DFT results

TASK predicts that a near-interface O vacancy with 2 N substituted for 2 O beside it, for amorphous HfO₂ on amorphous InGaZn₄O₇ (0.6 Å into the a-InGaZn₄O₇ from interface 1) (remark: one site in one model; one charge is only metastable; the glass itself may hold the carrier; a nearby site is lower; a lower state of another sort isn't counted; the defect moves or rebonds away from this site; includes a wider rearrangement of the stack; an unsure charge correction; the same calculation in HSE06 missed its lab check) has an ε(+3/+2) − E_VBM, a-InGaZn₄O₇ of -0.41 eV.
DFT-r2SCAN gives O vacancy near the amorphous Al₂O₃/amorphous InGaZn₄O₇ interface (0.2 Å into the a-Al₂O₃ from interface 1) (remark: one site in one model; one charge is only metastable; a nearby site is lower; a lower state of another sort isn't counted; a lower structure may be missing; the same calculation in HSE06 missed its lab check) an ε(+2/+1) − E_VBM, a-InGaZn₄O₇ of 1.98 eV and an ε(+2/0) − E_VBM, a-InGaZn₄O₇ of 1.61 eV.